Calculated properties

According to DFT-r2SCAN, an In atom (bonded to 5 O and 1 H; to 5 O without the defect; 2.14 Å from the defect) at interstitial H (charge -1; as H on metal; nearest metals Zn at 1.6 Å, In at 2.1 Å, In at 2.9 Å, In at 3.0 Å and In at 3.1 Å) in amorphous In-Ga-Zn-O (In:Ga:Zn = 4:2:3) (remark: such values missed their lab check, which had only other elements; a learned potential made the glass; usually not the lowest form at this charge) has a ¹¹⁵In nuclear quadrupole coupling constant (C_Q) of -155 MHz and an EFG tensor asymmetry of 0.25.